TaNb₉ (P4/mmm) was studied in HSE06, where its theoretical band gap equals 0.00 eV.
A (001) thin film of RuGaO₄ (about 8 Å thick ({101} on the underlying tetragonal axes)) was studied in PBEsol+DMFT, where its theoretical band gap equals 0.00 eV.
Within PBEsol, Cd₃Zn₂SeTe₄ (Imm2) is found to have a theoretical band gap of 0.65 eV.
The (100) surface plane of La₂SnSe₅ (Pbam) (8.1 Å film) was studied in HSE06, where its theoretical band gap equals 1.09 eV. As measured, bulk La2SnSe5 (phase not stated) has an optical gap of 1.65 eV.
Sc₄GeO₈ (C2/m) was studied in r²SCAN+D3(BJ), where its theoretical band gap equals 4.01 eV.
Within HSE06, the (101̄0) surface plane of Y₃Au₅ (P6̄2m) (12.6 Å film) is found to have a theoretical band gap of 0.00 eV.
Within HSE06, SrZn₂InGa (Imm2) is found to have a theoretical band gap of 0.00 eV.
Ge2Sn2SeSTe2 (Pm) was studied in PBE0 (remark: doubtful), where its theoretical band gap equals 1.01 eV.
Within HSE06, Cs3Au2I (C2/c) is found to have a theoretical band gap of 3.39 eV.
The (001) surface of HfRhSi (Pnma) (11.1 Å film) was studied in HSE06, where its theoretical band gap equals 0.00 eV.
The (101) surface plane of Fe₂CoB₂ (P4/mbm) (5.0 Å film) was studied in HSE06, where its theoretical band gap equals 0.00 eV.
Within PBEsol+D3(BJ), SrGa₂S₄ (I422) is found to have a theoretical band gap of 2.49 eV. Experiment gives SrGa2S4 (orthorhombic, Fddd) a band gap of 4.4 eV.
Within HSE06, Cu₄SiGeS₆ (P1) is found to have a theoretical band gap of 1.82 eV.
Within HSE06, CuFeCoGe₂ (Pmma) is found to have a theoretical band gap of 0.00 eV.
Within PBEsol, the (110) surface plane of Mg₅La₂Y (I4/mmm) (5.2 Å film) is found to have a theoretical band gap of 0.00 eV.
A (100) thin film of Rh₂CoSe₆ (about 9 Å thick (on the ordered crystal's own axes), with S for the outermost Se) was studied in r2SCAN, where its theoretical band gap equals 0.00 eV.
MnAu₅In (P4/mmm) was studied in PBEsol+DMFT, where its theoretical band gap equals 0.00 eV.
Within HSE06, a (100) film of LaPtAuAl2 (about 9 Å thick (on the ordered crystal's own axes), with Cd for the outermost Al) is found to have a theoretical band gap of 0.00 eV.
The (010) surface plane of Ta₄TiC₅ (Immm) (4.4 Å film) was studied in PBEsol+DMFT, where its theoretical band gap equals 0.00 eV.
Within PBEsol+D3(BJ), Bi₂SbAs₅Te₆ (Pm) is found to have a theoretical band gap of 0.00 eV.
The (110) surface plane of Hf₂FeIn (P4/mmm) (8.6 Å film) was studied in HISS, where its theoretical band gap equals 0.00 eV.
Within r²SCAN+rVV10, the (100) surface plane of KLiS (P4/nmm) (17.1 Å film) is found to have a theoretical band gap of 3.01 eV.
Within r2SCAN, the (110) surface of TaRuO4 (I41md) (9.6 Å film) (remark: doubtful: the gap is so narrow that the bands may be crossed or inverted) is found to have a theoretical band gap of 0.09 eV.
Within PBEsol, Li₂Mn₃Te₄ (Cm) is found to have a theoretical band gap of 0.00 eV.